{"formula": "B3 BeS", "xc": "r2SCAN's harmonic phonons", "band-gap ZPR (fixed lattice, r2SCAN phonons) [meV]": -208, "ΔEg(300 K) at fixed lattice parameters with r2SCAN phonons [meV]": -255}